Simulation summary

formula	symmetry	theory	structural energy difference relative to the P-1 form [meV atom⁻¹]
Al2SiO5	C2/c	PET-OMat-S+D3(BJ) (machine-learned potential)	66.73